crystal, space group, functional, result
BiThPaO6, Imm2, HSE06, theoretical band gap 3.89 eV
intermetallic Cs₃Au₃Bi₂, #11, HSE06, theoretical minimum direct energy gap 1.57 eV; theoretical band gap in the presence of spin-orbit coupling 1.56 eV
cobalt rhodium zirconium telluride CoRhZrTe₆, #8, r²SCAN+rVV10, atomic volume 26.2 Å³ per atom
intermetallic Nb₅Fe₄Pd, #12, PBEsol, maximum local magnetic moment 1.62 μ_B; magnetization 0.35 T; magnitude of the spin polarization at the Fermi level 15 %; energy of the lowest non-ferromagnetic order relative to the ferromagnetic state 7 meV per magnetic atom
Fe7Al8, C2221, r2SCAN, D_calc 5.04 g/cm3; decomposition energy (negative if stable) 29 meV/atom; atomisation energy per atom 4.31 eV/atom; density of states at the Fermi level 0.49 per eV per atom
manganese cobalt germanide Mn₄CoGe, #65, r2SCAN, spin-spiral energy gain over the lowest collinear state 0.0 meV per magnetic atom; magnitude of the spin-spiral wave vector q 0 ° per nm; deviation from collinearity of the nearest mutually rotated spins in the spin spiral 0.00 degrees; proportion of the spin-twist energy penalty cancelled by competing interactions 50 %
RuPoBr₆, #5, r²SCAN+rVV10, D_calc 5.34 g/cm3; decomposition energy (negative if stable) 37 meV/atom; atomisation energy per atom 2.67 eV/atom
CaSmCoRuSi₂, #129, r2SCAN, D_calc 5.88 g/cm3; decomposition energy (negative if stable) 49 meV/atom; density of states at the Fermi level 0.60 per eV per atom